First-principles data

A sheet of MgSc2Br6 in C2/m (1 layer) was studied in optB88-vdW, where its density of states within about 0.2 eV of the Fermi level equals 0.660 states/eV per atom.